[PBEsol] Mn3Be3Se4Te2 in P3m1, #156 (remark: not the ground state): density of states within about 0.4 eV of the Fermi energy = 0.497 states/eV per atom, degree of spin polarisation around EF = -41.72 %, maximum spin magnetic moment on a single atom = 4.036 μB